Calculations on KClF2 [#166] with r²SCAN (remark: without LO-TO splitting) yield a highest phonon wavenumber at q = 0 (without LO–TO splitting) of 462 cm-1.
Calculations on Zn4SeS3Cl4 [#1] with GGA-PBEsol (remark: without LO-TO splitting) yield a highest phonon wavenumber at q = 0 (without LO–TO splitting) of 468 cm-1.
Calculations on magnesium cadmium selenide (MgCd2Se3) [#36] with WC (remark: without LO-TO splitting) yield a highest phonon wavenumber at q = 0 (without LO–TO splitting) of 290 cm-1.
With GGA-PBEsol, we obtain for B2 SrCd (remark: without LO-TO splitting) a highest phonon wavenumber at q = 0 (without LO–TO splitting) of 107 cm-1.